First-principles data

Formula & Space group & Theory & Static dielectric constant κ \\
\hline
CsLaCdTe3 & Cmcm, orthorhombic & r2SCAN and r2SCAN+rVV10 & 10.8 \\